Simulation summary

nitrogen dangling bond with two Si neighbours and one Ga neighbour plus an added H atom, near the interface of Si₃N₄ grown on the polar faces of Al₀.₂₅Ga₀.₇₅N, interface 1, a-Si₃N₄ on the metal face of Al₀.₂₅Ga₀.₇₅N(0001), 1.4 Å into the Si₃N₄; HSE06 (remark: one site in one model); total spin magnetic moment (q = 0): 0.00 μ_B